Computed values

Substitutional Sb complexed with interstitial Si in Si (charge 0, spin 1/2, about Cs symmetry, nucleus: Si with 3 Si at 2.30 to 2.34 Å and 1 Sb at 2.45 Å, part of the defect, 2.45 Å from the atom with the most spin) was studied in PBEsol on HSE06 geometries, where its net spin on the atom (in its Voronoi cell) equals 0.011 electrons.